Crystal, Symmetry, Method, Lattice constant a [Å], Lattice constant b [Å], Lattice constant c [Å], Density [g/cm³], Mean distance to the nearest neighbour [Å], Β of the conventional cell [°]
Al3YN4, C2/m, DFT-PBE, 9.981, 3.010, 5.626, 4.476, 2.036, 97.44